First-principles data

When Sr3Al3Ge2SbO14 [P321] is calculated with r2SCAN, the elastic constant (C11) is 161 GPa, the elastic constant (C12) is 74.2 GPa, the elastic constant (C13) is 77.9 GPa, the elastic constant (C33) is 211 GPa, the elastic constant (C44) is 60.3 GPa and the elastic constant (C14) is -8.8 GPa.

We ran r2SCAN on V12IrSi3 [Pmmm] and found that its elastic constant (C11) is 355 GPa, its elastic constant (C12) is 144 GPa, its elastic constant (C13) is 153 GPa, its elastic constant (C22) is 378 GPa, its elastic constant (C23) is 133 GPa and its elastic constant (C33) is 373 GPa.